Calculated properties

[PBEsol] BaAg3Sn(100) slab in I4mm, 7.4 Å slab: work function φ = 3.65 eV